* H2S adsorbed on silanol-terminated α-quartz SiO2(0001), 9.7 geminal Si–OH nm⁻², molecularly adsorbed at 0.70 per nm²: CCSD(T)-corrected RPA+rSE//r2SCAN+rVV10 (remark: this method missed its lab check) energy of adsorption, negative when adsorption is favorable -0.22 eV